DFT results

1. VSiC2 [P3m1], neutral Si vacancy (site 1 of 2), 32-atom cell: DFT (r2SCAN) (remark: doubtful: the average over energy may be far from the value at the Fermi level itself, and can even change the other way) DOS within ~0.4 eV of EF 0.440 states/eV per atom